Computed values

rhombohedral lanthanum indium nitride (La2In3N5) (space group #166); DFT-r2SCAN; net moment: 0.00 μB/atom
Ni8Ga7Ge (space group R3); DFT-r2SCAN; net moment: 0.00 μB/atom
tetragonal samarium molybdenum manganese germanide (Sm2MoMn3Ge4) (space group #115); DFT-r2SCAN (remark: 4f moments left out); net moment: 0.20 μB/atom
Sn2Ge2Sb5 (space group R-3m); r2SCAN+rVV10; net moment: 0.00 μB/atom
rhombohedral intermetallic Mn2CuBe7Al2 (space group #166); DFT-r2SCAN; net moment: 0.00 μB/atom
monoclinic europium dysprosium silicide (Eu3Dy2Si3) (space group #12); DFT-r2SCAN (remark: 4f moments left out; the magnetic order is undecided); net moment: 2.76 μB/atom
MnCoGe2 (space group Pmn21); DFT-r2SCAN (remark: the magnetic order is undecided); net moment: 1.01 μB/atom
tetragonal intermetallic Mn2Co5Sn (space group #123); DFT-r2SCAN; net moment: 1.87 μB/atom
orthorhombic tantalum rhenium boride (TaReB) (space group #51); revTPSS; net moment: 0.00 μB/atom
trigonal copper cobalt oxide (Cu2Co3O5) (space group #156); DFT-r2SCAN; net moment: 0.00 μB/atom
orthorhombic nickel gallium fluoride (NiGaF5) (space group #52); r2SCAN+U (remark: the magnetic order is undecided); net moment: 0.29 μB/atom
monoclinic GdNbSiN4 (space group #9); r2SCAN+rVV10; net moment: 0.00 μB/atom
SiS2 (space group P21/c); vdW-DF-cx; net moment: 0.00 μB/atom
orthorhombic yttrium molybdenum nitride (Y2MoN3) (space group #71); DFT-r2SCAN; net moment: 0.00 μB/atom
orthorhombic Ag5PO4 (space group #31); r2SCAN+rVV10; net moment: 0.00 μB/atom
tetragonal magnesium chromium antimonide (MgCrSb) (space group #129); r2SCAN+rVV10; net moment: 0.00 μB/atom
VCo3Ni4 (space group I4/mmm); DFT-r2SCAN; net moment: 0.69 μB/atom
Bi3NbO5 (space group P-1); r2SCAN+rVV10; net moment: 0.00 μB/atom
monoclinic niobium molybdenum oxide (NbMoO2) (space group #6); DFT-r2SCAN (remark: the magnetic order is undecided); net moment: 0.18 μB/atom
Mg2FeRuO6 (space group R3); r2SCAN+U; net moment: 0.20 μB/atom
Cu2ZnFeAl3Te8 (space group P-421m); r2SCAN+rVV10; net moment: 0.00 μB/atom
tetragonal intermetallic W5RuCd (space group #129); DFT-r2SCAN; net moment: 0.00 μB/atom
tetragonal Cu5Te2F (space group #120); r2SCAN+rVV10; net moment: 0.00 μB/atom
rhombohedral intermetallic MnAu2Sn3 (space group #167); DFT-r2SCAN; net moment: 0.00 μB/atom
tetragonal mercury beryllium selenide (HgBe4Se5) (space group #115); r2SCAN+rVV10; net moment: 0.00 μB/atom
tetragonal hafnium manganese phosphide (HfMn4P2) (space group #136); DFT-r2SCAN; net moment: 0.00 μB/atom
orthorhombic strontium zirconium oxide (Sr3ZrO5) (space group #26); DFT-r2SCAN; net moment: 0.00 μB/atom
triclinic magnesium zirconium tin oxide (MgZrSnO4) (space group #2); r2SCAN+rVV10; net moment: 0.00 μB/atom
Mo3Al4B2 (space group P-3m1); DFT-r2SCAN; net moment: 0.00 μB/atom
NiBe2 (space group P-3m1); DFT-r2SCAN; net moment: 0.00 μB/atom
orthorhombic barium aluminum rhodium oxide (BaAlRhO4) (space group #59); DFT-r2SCAN; net moment: 0.00 μB/atom
monoclinic GeP; DFT-r2SCAN; net moment: 0.00 μB/atom